First-principles data

Compound & Symmetry & Method & Calculated band gap [eV] \\
\hline
rhombohedral CoAlCr$_2$N$_4$ & No. 166 & DFT-HSE06 & 2.16 \\
rhombohedral Sr$_{12}$Pb$_4$Po$_3$Te$_{13}$ & No. 160 & DFT-HSE06 & 1.72 \\
Na2Ni3Mn2Sn2O10 & P-1 & PBE0 & 3.99 \\
orthorhombic niobium dinitride & No. 64 & DFT-r2SCAN & 0.00 \\